Hf2CrN3 [P-3m1] by PET-OMat-S (machine-learned potential) -> elastic stiffness coefficient c44 167.6 GPa, isotropic Poisson ratio (VRH) 0.257
Li3In2 [R-3m] by DFT-LDA -> average DOS within approximately ±0.4 eV of the Fermi level 0.215 states/eV per atom
MnAs(100) surface [Pnma], film thickness 10.8 Å by DFT (PBEsol) -> average DOS within approximately ±0.2 eV of the Fermi level 0.565 states/eV per atom, near-EF spin polarization -30.16 %, largest single-site spin moment (m_max) 3.039 μB
ordered Hf0.5Zr0.5S3 [Pm] by DFT (PBE) -> theoretical Eg^dir 1.152 eV
LiH [R-3m], (111) biaxial strain, ε∥ = -2.4% by DFT (PBEsol) -> unit-cell edge length a 2.747 angstrom
Ba2SrHf2TiO9 [Cmmm] by LAK (remark: doubtful: it includes the strain energy of another functional's geometry) -> alloy formation enthalpy from the Cmmm parent compounds Ba2SrTi3O9 and Ba2SrHf3O9 4.392 meV per atom
Ni2PSbS2 [P21] by SevenNet-l3i5 (machine-learned potential) -> Voigt–Reuss–Hill shear modulus 30.76 GPa, Young's modulus E in the Hill approximation 82.13 GPa, highest phonon frequency at q = 0 for the cell used in the calculation 425.1 cm-1
NaLiTa2O6 [R3] by r2SCAN meta-GGA -> highest phonon frequency at q = 0 for the cell used in the calculation 799.5 cm-1, alloy formation enthalpy from the R-3 parent compounds LiTaO3 and NaTaO3 8.687 meV per atom
ordered ZrSi0.5Ge0.5 [Pmn21] by r2SCAN+D3(BJ) -> E_form -1.0 eV/atom
CuGaAl4O8 [F-43m], neutral interstitial Li (Li(i)), 28-atom supercell, referenced to the pure elements by DFT (PBE) (remark: doubtful: it includes the strain energy of another functional's geometry) -> E_form 1.8 eV
C, P on a lattice site (P(C)) in a sheet, 1 of 32 replaced by WC -> conduction band minimum below the vacuum level 4.3 eV
NaBiS2 [Fdd2], (010) surface, 11.6 Å film by DFT (PBEsol) -> surface energy per unit area 0.3 J m⁻²